Calculated properties

Fe (Im$\bar{3}$m), (100) cleavage through a layer of interstitial H, hydrogen sheet concentration 3.22/nm², equivalent to 1 in every 4 primitive planar cells, neutral supercell, to be split at an interlayer distance of 1.39 Å, H in the still intact crystal
functional: DFT-PBEsol
partial charge on hydrogen from Bader analysis: -0.36 e
minimum H-Fe distance: 1.633 Å
H magnetic moment: 0.02 Bohr magnetons
expansion perpendicular to the sheet: 0.07 Å

O vacancy filled by one H in amorphous In-Ga-Mg oxide, In:Ga:Mg atomic ratio 1:1:1, charge state 0, H–In bond lengths 1.88, 2.14 and 2.24 Å, nearest H–O distance 2.76 Å
functional: DFT-r2SCAN
remark: a learned potential made the glass
net atomic charge of H from Bader analysis: -0.44 e

additional H atom in a-W$_{36}$Si$_{14}$N$_{50}$, in one cell, at the highest saddle of the easiest endless path, with nearby atoms W 1.68, N 1.89, N 2.15 Å away
functional: DFT-r2SCAN
remark: a learned potential made the glass
AIM charge of H: -0.25 e
estimated partial volume per H atom: 3.4 Å^3
change in total magnetic moment of the supercell when H is added: 0.07 Bohr magnetons
max. host atom displacement (N moves most): 0.28 Å